HfZrO4 (Pc), Sr on Hf's site next to Sr on Hf's site, polar orthorhombic phase, Hf and Zr in alternate (001) planes, charge -1, spin 1/2, about C1 symmetry, nucleus: Sr with 8 O at 2.34 to 3.08 Å, part of the defect, 3.51 Å from the atom with the most spin
functional: DD-PBE0 on HSE06 geometries
remark: this charge is never the stable one
⁸⁷Sr quadrupolar coupling constant CQ: 77.8 MHz
spin-up minus spin-down electron count in the atom's Voronoi cell: 0.000 electrons